Calculated properties

At the AM05 level, AuCaSrAsO₆ (space group Cm) (remark: doubtful: it includes the strain energy of another functional's geometry) shows a Sr₂AuAsO₆–Ca₂AuAsO₆ mixing energy (C2/m endmembers as reference) of 8.459 meV/atom.